Calculated properties

lithium copper nickel oxide (Li₅Cu₂Ni₃O₁₀) (space group P1̄, No. 2), gap: HSE06, wavelength: 248, period: 100, width: 30, height: 225 / r²SCAN with the gap of HSE06, with independent particles / film refractive index at 248 nm 2.30 / film extinction coefficient at 248 nm 1.66
Sr2CuFeO3S (space group P4/nmm) / r2SCAN / modulus of rigidity 55 GPa / Young modulus 141 GPa
intermetallic La₃Ag₂Tl (space group P3̄m1, No. 164) / r2SCAN / ΔH_f -0.36 eV/atom
In3S4 (space group Fd-3m) / PBEsol / logarithmically averaged phonon energy ħω_log 10.7 meV / clean-limit London penetration depth 81 nm / coherence length ξ of the defect-free superconductor 33 nm / relative spread of the superconducting gap Δ_k across the Fermi surface 24 % / λ_ep⟨(ħω)²⟩ 356 meV²
Tl₂HfSeS₂ (space group P2₁/m, No. 11) / r²SCAN+rVV10 / total magnetic moment per atom 0.00 μB/atom
Y₂MoTe₃O₁₂ (space group Pnma, No. 62) / HSE06 / computed smallest direct band-gap energy E_g,dir 4.09 eV
yttrium gallium telluride (Y₂GaTe) (space group R3̄m, No. 166) / HSE06 / average volume per atom 27.4 Å3/atom
Gd2W4O15 (space group P21/c) / r²SCAN+U / average volume per atom 16.3 Å3/atom